Computed values

zuktamrurite (iron diphosphide) by r2SCAN+rVV10 → mass density 5.22 g/cm³, formation energy with respect to competing phases -43 meV atom⁻¹, cohesive energy 4.47 eV/atom [experiment: density 5.11 g/cm³ (loellingite, 298 K)]